formula; space group; functional; result
PtSrBaBr; P2₁/m; DFT (PBEsol); "density of states within about 0.2 eV of the Fermi level 0.379 states/eV per atom; shear modulus (Hill average) 14.48 GPa; Young's modulus (Hill average) 37.95 GPa; Poisson's ratio (Hill average) 0.311; longitudinal speed of sound in a polycrystal 2.812 km/s; transverse speed of sound in a polycrystal 1.473 km/s"
YZnCa₂; P4mm; hybrid DFT (HSE06); "density of states within about 0.2 eV of the Fermi level 0.889 states/eV per atom; mean Fermi velocity 2.680 10⁵ m/s"
GaIn₂NSb₂; P3m1; DFT (PBEsol); "density of states within about 0.2 eV of the Fermi level 0.234 states/eV per atom; shear modulus (Hill average) 21.25 GPa; Young's modulus (Hill average) 56.57 GPa; elastic constant C11 81.31 GPa; elastic constant C12 40.07 GPa; elastic constant C13 37.96 GPa"
PtCoO2; R-3m; DFT (LDA); "density of states within about 0.2 eV of the Fermi level 0.135 states/eV per atom; mean Fermi velocity 6.320 10⁵ m/s"